Relaxed structures from a DFT study of the As vacancy at the As core of the perfect 60° dislocation in GaAs (F-43m)

They can include metastable forms and reference structures, such as a clean host or a free molecule. Learned potentials proposed many of the starting structures, and made any amorphous part.

The defect in the perfect supercell (As287Ga288, net moment 1 μB), relaxed in r2SCAN:
575
Lattice="20.8284 -19.6372 0 20.8284 19.6372 0 0 0 16.0337" pbc="T T T"
As 11.575 -10.642 0
As 18.516 -10.647 -0.002
Ga 13.889 -9.823 -0.001
Ga 20.829 -9.825 -0.001
As 13.888 -7.367 0
As 20.831 -7.369 -0.001
Ga 9.26 -6.545 0
Ga 16.202 -6.548 0
Ga 23.146 -6.549 -0.001
As 9.256 -4.09 0
As 16.198 -4.092 0
As 23.136 -4.094 0.001
Ga 4.625 -3.271 0
Ga 11.57 -3.27 0
Ga 18.512 -3.273 0
Ga 25.446 -3.271 0.002
As 4.625 -0.816 -0.001
As 11.569 -0.814 0
As 18.51 -0.817 0
As 25.448 -0.817 0.001
Ga 6.94 0.006 -0.001
Ga 13.883 0.005 0
Ga 20.824 0 0
Ga 27.758 0.007 0
As 6.944 2.463 -0.001
As 13.883 2.461 -0.001
As 20.826 2.454 0
As 27.765 2.46 0.001
Ga 16.198 3.28 0
Ga 23.14 3.273 0
Ga 30.079 3.278 0.002
As 9.263 5.745 -0.001
As 16.2 5.736 0
As 23.143 5.727 0
As 30.085 5.731 0.001
Ga 18.517 6.547 -0.001
Ga 25.457 6.547 0.001
Ga 32.403 6.54 -0.001
As 18.52 8.999 0
As 25.459 9.001 0
Ga 20.833 9.817 0.001
Ga 27.773 9.82 0
As 20.834 12.27 0
As 27.774 12.274 0
Ga 16.232 13.069 0.045
Ga 23.146 13.091 -0.001
As 23.139 15.546 0
As 33.545 -4.084 1.933
Ga 19.666 -16.372 2.003
As 19.672 -13.916 2.003
As 26.616 -13.906 2.003
Ga 15.045 -13.103 2.001
Ga 21.987 -13.094 2.003
As 15.046 -10.646 2.002
As 21.992 -10.638 2.002
As 28.935 -10.628 2.001
Ga 10.418 -9.821 2.004
Ga 17.359 -9.825 2.003
Ga 24.308 -9.818 2.001
Ga 31.249 -9.801 2.002
As 10.418 -7.365 2.004
As 17.359 -7.369 2.003
As 24.314 -7.363 1.999
As 31.252 -7.349 1.994
Ga 12.732 -6.546 2.004
Ga 19.673 -6.549 2.004
Ga 26.633 -6.545 1.995
Ga 33.572 -6.539 1.988
As 5.783 -4.089 2.004
As 12.727 -4.091 2.004
As 19.668 -4.093 2.005
As 26.612 -4.09 2.001
Ga 8.098 -3.27 2.004
Ga 15.041 -3.271 2.004
Ga 21.982 -3.274 2.005
Ga 28.923 -3.26 2.012
Ga 35.87 -3.29 1.989
As 1.145 -0.822 2
As 8.097 -0.814 2.003
As 15.039 -0.815 2.004
As 21.981 -0.82 2.005
As 28.917 -0.812 2.004
As 35.861 -0.833 1.995
Ga 3.462 -0.001 2.002
Ga 10.411 0.007 2.003
Ga 17.353 0.003 2.004
Ga 24.293 0.001 2.006
Ga 31.229 -0.004 2.011
Ga 38.173 -0.013 2.003
As 38.181 2.443 2.001
As 3.467 2.454 2.002
As 10.413 2.464 2.002
As 17.354 2.458 2.004
As 24.297 2.455 2.005
As 31.241 2.452 2
Ga 5.782 3.276 2.003
Ga 12.726 3.286 2.001
Ga 19.669 3.273 2.004
Ga 26.61 3.276 2.006
Ga 33.562 3.252 1.995
As 12.727 5.744 2
As 19.672 5.726 2.004
As 26.614 5.729 2.005
As 33.56 5.711 1.999
Ga 21.986 6.545 2.005
Ga 28.928 6.547 2.006
Ga 8.102 6.555 2.003
Ga 15.04 6.566 1.999
As 15.043 9.025 1.994
As 21.99 8.999 2.005
As 28.931 9.001 2.005
Ga 17.368 9.806 2.01
Ga 24.303 9.82 2.005
As 17.388 12.252 2.029
As 24.303 12.274 2.004
Ga 19.688 13.086 2.01
Ga 26.617 13.093 2.004
As 19.653 15.539 1.996
Ga 21.97 16.361 2
As 20.825 -17.186 4.008
Ga 23.14 -16.366 4.008
As 16.202 -13.916 4.007
As 23.143 -13.911 4.008
Ga 18.517 -13.096 4.007
Ga 25.458 -13.091 4.007
As 11.576 -10.644 4.007
As 18.519 -10.64 4.007
As 25.461 -10.636 4.007
Ga 13.89 -9.824 4.007
Ga 20.834 -9.821 4.007
Ga 27.776 -9.817 4.006
As 13.889 -7.368 4.008
As 20.835 -7.365 4.006
As 27.778 -7.362 4.007
Ga 9.261 -6.546 4.008
Ga 16.203 -6.548 4.008
Ga 23.152 -6.548 4.005
Ga 30.093 -6.547 4.002
As 9.255 -4.09 4.009
As 16.198 -4.092 4.009
As 23.143 -4.093 4.008
As 30.085 -4.091 4.004
As 37.017 -4.097 4.005
Ga 4.621 -3.272 4.007
Ga 11.569 -3.27 4.008
Ga 18.511 -3.273 4.009
Ga 25.457 -3.273 4.009
Ga 32.394 -3.27 3.982
As 4.622 -0.817 4.007
As 11.567 -0.814 4.008
As 18.509 -0.817 4.009
As 25.452 -0.819 4.009
As 32.399 -0.819 4.004
As 39.336 -0.824 4.007
Ga 6.937 0.002 4.007
Ga 13.881 0.006 4.007
Ga 20.824 -0.001 4.008
Ga 27.763 0.004 4.012
Ga 34.718 -0.007 4.002
As 34.715 2.447 4.007
As 6.94 2.458 4.007
As 13.881 2.462 4.007
As 20.826 2.452 4.008
As 27.769 2.457 4.009
Ga 9.254 3.279 4.008
Ga 16.195 3.282 4.007
Ga 23.14 3.273 4.009
Ga 30.086 3.27 4.009
Ga 37.029 3.266 4.006
As 9.257 5.734 4.008
As 16.196 5.738 4.005
As 23.144 5.726 4.009
As 30.088 5.725 4.008
Ga 18.516 6.541 4.011
Ga 25.457 6.547 4.009
Ga 32.405 6.536 4.005
Ga 11.571 6.555 4.007
As 11.573 9.01 4.007
As 18.521 8.992 4.014
As 25.461 9.001 4.008
Ga 13.887 9.831 4.005
Ga 20.834 9.816 4.01
Ga 27.774 9.82 4.009
As 13.887 12.286 4.005
As 20.84 12.27 4.014
As 27.775 12.274 4.008
Ga 16.206 13.087 4.01
Ga 23.15 13.091 4.011
As 23.134 15.546 4.006
Ga 18.504 16.358 4.005
Ga 20.821 19.633 4.007
Ga 19.669 -16.368 6.013
As 19.673 -13.913 6.013
As 26.614 -13.908 6.013
Ga 15.047 -13.097 6.013
Ga 21.987 -13.093 6.013
As 15.047 -10.642 6.013
As 21.989 -10.638 6.013
As 28.931 -10.633 6.013
Ga 10.42 -9.824 6.013
Ga 17.362 -9.822 6.013
Ga 24.304 -9.819 6.013
As 10.418 -7.368 6.013
As 17.362 -7.366 6.013
As 24.306 -7.364 6.013
As 31.246 -7.358 6.012
Ga 12.732 -6.547 6.013
Ga 19.678 -6.548 6.013
Ga 26.62 -6.546 6.012
Ga 33.561 -6.541 6.012
As 5.78 -4.089 6.013
As 12.727 -4.091 6.013
As 19.671 -4.092 6.013
As 26.617 -4.091 6.012
As 33.55 -4.087 6.012
Ga 8.096 -3.271 6.013
Ga 15.04 -3.271 6.013
Ga 21.985 -3.275 6.013
Ga 28.93 -3.27 6.012
Ga 35.868 -3.278 6.012
As 1.151 -0.82 6.013
As 8.095 -0.816 6.013
As 15.038 -0.815 6.013
As 21.982 -0.82 6.013
As 28.925 -0.817 6.012
As 35.867 -0.824 6.012
Ga 3.466 0 6.013
Ga 10.409 0.004 6.013
Ga 17.351 0.005 6.012
Ga 24.295 0 6.012
Ga 31.24 -0.004 6.012
Ga 38.182 -0.006 6.012
As 38.184 2.449 6.012
As 3.469 2.454 6.013
As 10.411 2.46 6.013
As 17.351 2.461 6.012
As 24.298 2.454 6.012
As 31.244 2.45 6.013
Ga 5.783 3.275 6.013
Ga 12.725 3.28 6.013
Ga 19.669 3.269 6.013
Ga 26.611 3.276 6.012
Ga 33.56 3.266 6.012
As 12.727 5.735 6.012
As 19.674 5.721 6.013
As 26.615 5.729 6.012
As 33.56 5.721 6.013
Ga 21.987 6.544 6.013
Ga 28.931 6.544 6.013
Ga 8.1 6.55 6.013
Ga 15.041 6.555 6.012
As 15.042 9.01 6.012
As 21.991 8.998 6.013
As 28.932 8.999 6.013
Ga 10.417 9.825 6.013
Ga 17.36 9.816 6.012
Ga 24.304 9.819 6.013
As 17.362 12.27 6.012
As 24.309 12.274 6.013
Ga 19.675 13.089 6.013
Ga 26.62 13.094 6.013
As 19.663 15.543 6.012
Ga 21.978 16.362 6.012
As 20.825 -17.186 8.017
Ga 23.14 -16.366 8.017
As 16.202 -13.916 8.018
As 23.143 -13.911 8.017
Ga 18.517 -13.096 8.018
Ga 25.458 -13.091 8.018
As 11.576 -10.644 8.018
As 18.519 -10.64 8.018
As 25.461 -10.636 8.018
Ga 13.89 -9.824 8.018
Ga 20.834 -9.821 8.018
Ga 27.776 -9.817 8.019
As 13.889 -7.368 8.017
As 20.835 -7.365 8.018
As 27.778 -7.362 8.018
Ga 9.261 -6.546 8.017
Ga 16.203 -6.548 8.017
Ga 23.152 -6.548 8.02
Ga 30.092 -6.547 8.023
As 9.255 -4.09 8.016
As 16.198 -4.092 8.016
As 23.143 -4.093 8.017
As 30.085 -4.091 8.021
As 37.017 -4.097 8.02
Ga 4.621 -3.272 8.018
Ga 11.569 -3.27 8.017
Ga 18.511 -3.273 8.016
Ga 25.457 -3.273 8.016
Ga 32.394 -3.27 8.041
As 4.622 -0.817 8.018
As 11.567 -0.814 8.017
As 18.509 -0.817 8.016
As 25.452 -0.819 8.016
As 32.4 -0.819 8.021
As 39.336 -0.824 8.018
Ga 6.937 0.002 8.018
Ga 13.881 0.006 8.018
Ga 20.824 -0.001 8.017
Ga 27.763 0.004 8.013
Ga 34.718 -0.007 8.023
As 34.715 2.447 8.018
As 6.94 2.457 8.018
As 13.881 2.462 8.018
As 20.826 2.453 8.017
As 27.769 2.457 8.016
Ga 9.254 3.279 8.018
Ga 16.195 3.282 8.018
Ga 23.14 3.273 8.016
Ga 30.086 3.27 8.016
Ga 37.029 3.266 8.019
As 9.257 5.734 8.018
As 16.197 5.738 8.02
As 23.144 5.726 8.016
As 30.088 5.725 8.017
Ga 18.516 6.541 8.014
Ga 25.457 6.547 8.016
Ga 32.405 6.536 8.02
Ga 11.571 6.555 8.018
As 11.574 9.01 8.018
As 18.521 8.992 8.011
As 25.461 9.001 8.017
Ga 13.887 9.83 8.02
Ga 20.834 9.816 8.015
Ga 27.775 9.82 8.016
As 13.887 12.286 8.02
As 20.84 12.27 8.011
As 27.775 12.274 8.017
Ga 16.206 13.087 8.015
Ga 23.15 13.091 8.014
As 23.134 15.546 8.019
Ga 18.505 16.358 8.02
Ga 20.821 19.633 8.018
Ga 19.666 -16.372 10.022
As 19.672 -13.916 10.022
As 26.616 -13.906 10.022
Ga 15.045 -13.103 10.024
Ga 21.987 -13.094 10.022
As 15.046 -10.646 10.023
As 21.992 -10.638 10.023
As 28.935 -10.628 10.024
Ga 10.418 -9.821 10.021
Ga 17.36 -9.825 10.022
Ga 24.308 -9.818 10.024
Ga 31.249 -9.802 10.022
As 10.418 -7.365 10.021
As 17.359 -7.369 10.021
As 24.314 -7.363 10.026
As 31.252 -7.35 10.03
Ga 12.732 -6.546 10.021
Ga 19.673 -6.549 10.021
Ga 26.633 -6.545 10.03
Ga 33.572 -6.542 10.037
As 5.783 -4.089 10.021
As 12.727 -4.091 10.021
As 19.668 -4.093 10.02
As 26.612 -4.09 10.024
Ga 8.098 -3.27 10.021
Ga 15.041 -3.271 10.021
Ga 21.982 -3.275 10.02
Ga 28.923 -3.26 10.012
Ga 35.872 -3.289 10.036
As 1.145 -0.822 10.025
As 8.097 -0.814 10.022
As 15.039 -0.816 10.021
As 21.981 -0.82 10.02
As 28.917 -0.812 10.021
As 35.862 -0.833 10.03
Ga 3.462 -0.001 10.023
Ga 10.411 0.007 10.022
Ga 17.353 0.003 10.021
Ga 24.293 0.001 10.019
Ga 31.229 -0.004 10.014
Ga 38.174 -0.013 10.022
As 38.181 2.443 10.024
As 3.467 2.454 10.023
As 10.412 2.463 10.023
As 17.354 2.459 10.021
As 24.297 2.455 10.02
As 31.241 2.452 10.025
Ga 5.782 3.276 10.022
Ga 12.726 3.286 10.024
Ga 19.67 3.273 10.021
Ga 26.61 3.276 10.019
Ga 33.562 3.251 10.03
As 12.727 5.744 10.025
As 19.672 5.726 10.021
As 26.614 5.729 10.02
As 33.56 5.711 10.026
Ga 21.986 6.545 10.02
Ga 28.929 6.547 10.02
Ga 8.102 6.555 10.022
Ga 15.04 6.565 10.025
As 15.043 9.024 10.03
As 21.99 8.999 10.02
As 28.931 9.001 10.02
Ga 17.368 9.806 10.014
Ga 24.303 9.819 10.02
As 17.388 12.252 9.996
As 24.304 12.274 10.021
Ga 19.688 13.086 10.014
Ga 26.617 13.093 10.021
As 19.653 15.539 10.029
Ga 21.97 16.361 10.025
As 33.548 -4.086 10.089
As 20.819 -17.193 12.027
Ga 23.136 -16.367 12.028
As 16.199 -13.929 12.029
As 23.145 -13.912 12.027
Ga 18.512 -13.104 12.028
Ga 25.461 -13.086 12.028
As 11.575 -10.642 12.025
As 18.516 -10.647 12.027
As 25.47 -10.632 12.029
Ga 13.889 -9.823 12.025
Ga 20.829 -9.825 12.026
Ga 27.787 -9.806 12.034
As 13.888 -7.367 12.025
As 20.831 -7.369 12.026
As 27.803 -7.353 12.036
Ga 9.26 -6.545 12.025
Ga 16.202 -6.548 12.025
Ga 23.146 -6.549 12.026
As 9.256 -4.09 12.025
As 16.198 -4.092 12.025
As 23.136 -4.094 12.024
As 30.056 -4.09 12.04
As 36.998 -4.128 12.038
Ga 4.625 -3.271 12.025
Ga 11.57 -3.27 12.025
Ga 18.512 -3.273 12.025
Ga 25.446 -3.271 12.024
As 4.625 -0.816 12.026
As 11.569 -0.814 12.025
As 18.51 -0.817 12.025
As 25.448 -0.817 12.024
As 32.389 -0.798 12.042
As 39.319 -0.839 12.029
Ga 6.94 0.006 12.026
Ga 13.883 0.005 12.025
Ga 20.824 0 12.025
Ga 27.758 0.007 12.025
Ga 41.638 -0.01 12.031
As 34.714 2.418 12.036
As 6.944 2.463 12.026
As 13.883 2.461 12.025
As 20.826 2.454 12.025
As 27.765 2.46 12.024
Ga 37.022 3.249 12.033
Ga 9.257 3.286 12.027
Ga 16.198 3.28 12.025
Ga 23.14 3.273 12.024
Ga 30.079 3.278 12.024
As 9.263 5.745 12.026
As 16.2 5.736 12.025
As 23.143 5.728 12.025
As 30.085 5.731 12.024
Ga 18.517 6.546 12.025
Ga 25.457 6.547 12.024
Ga 32.403 6.54 12.026
Ga 11.574 6.572 12.031
As 11.583 9.033 12.03
As 18.52 8.999 12.025
As 25.459 9.001 12.025
Ga 20.833 9.817 12.024
Ga 27.773 9.82 12.025
Ga 13.889 9.857 12.044
As 13.908 12.323 12.044
As 20.834 12.27 12.025
As 27.774 12.274 12.025
Ga 16.232 13.069 11.979
Ga 23.146 13.091 12.026
As 23.139 15.545 12.025
Ga 18.486 16.35 12.042
Ga 30.131 -6.542 12.066
Ga 32.341 -3.238 12.082
Ga 34.724 -0.047 12.064
Ga 19.635 -16.412 14.029
As 19.656 -13.944 14.029
As 26.638 -13.882 14.029
Ga 15.044 -13.1 14.029
Ga 21.974 -13.11 14.029
As 21.984 -10.65 14.029
As 15.045 -10.644 14.029
As 28.994 -10.567 14.029
Ga 10.418 -9.821 14.029
Ga 17.359 -9.824 14.029
Ga 24.3 -9.825 14.029
Ga 31.324 -9.678 14.029
As 10.417 -7.365 14.029
As 17.359 -7.368 14.029
As 24.304 -7.369 14.029
As 31.46 -7.174 14.03
Ga 12.731 -6.546 14.029
Ga 19.673 -6.548 14.029
Ga 26.62 -6.549 14.03
Ga 33.865 -6.062 14.029
As 5.783 -4.089 14.029
As 12.727 -4.091 14.029
As 19.668 -4.093 14.029
As 26.593 -4.093 14.029
Ga 35.546 -3.714 14.028
Ga 8.098 -3.27 14.029
Ga 15.041 -3.271 14.029
Ga 21.981 -3.274 14.029
Ga 28.894 -3.261 14.031
As 35.766 -1.084 14.03
As 1.153 -0.82 14.029
As 8.098 -0.814 14.029
As 15.04 -0.815 14.029
As 21.98 -0.819 14.029
As 28.912 -0.809 14.03
Ga 38.085 -0.125 14.029
Ga 3.469 0.006 14.029
Ga 10.412 0.006 14.029
Ga 17.354 0.003 14.029
Ga 24.293 0.002 14.029
Ga 31.218 0.023 14.031
As 38.143 2.367 14.029
As 3.477 2.463 14.029
As 10.414 2.463 14.029
As 17.354 2.459 14.029
As 24.296 2.456 14.029
As 31.235 2.469 14.03
Ga 5.794 3.293 14.029
Ga 12.727 3.283 14.029
Ga 19.67 3.273 14.029
Ga 26.609 3.277 14.029
Ga 33.559 3.262 14.03
As 12.731 5.74 14.029
As 19.673 5.726 14.029
As 26.613 5.73 14.029
As 33.559 5.718 14.029
Ga 21.987 6.546 14.029
Ga 28.928 6.547 14.029
Ga 8.13 6.598 14.029
Ga 15.045 6.558 14.029
As 15.053 9.013 14.029
As 21.989 9 14.029
As 28.93 9.001 14.029
Ga 17.368 9.829 14.029
Ga 24.302 9.819 14.029
As 17.356 12.276 14.029
As 24.304 12.273 14.029
Ga 19.669 13.08 14.029
Ga 26.617 13.093 14.029
As 19.668 15.535 14.029
Ga 21.981 16.362 14.029
As 20.819 -17.193 16.032
Ga 23.136 -16.367 16.031
As 16.199 -13.929 16.03
As 23.145 -13.912 16.032
Ga 18.512 -13.104 16.031
Ga 25.461 -13.086 16.03
As 25.47 -10.632 16.03
Ga 27.787 -9.806 16.025
As 27.803 -7.353 16.022
Ga 30.13 -6.54 15.993
As 30.058 -4.089 16.02
As 36.997 -4.128 16.02
Ga 32.349 -3.244 15.958
As 32.388 -0.802 16.019
As 39.319 -0.839 16.029
Ga 34.722 -0.047 15.995
Ga 41.638 -0.01 16.027
As 34.714 2.418 16.023
Ga 37.022 3.249 16.025
Ga 9.257 3.287 16.031
Ga 11.575 6.572 16.027
As 11.583 9.033 16.029
Ga 13.889 9.858 16.014
As 13.908 12.324 16.015
Ga 18.485 16.35 16.016
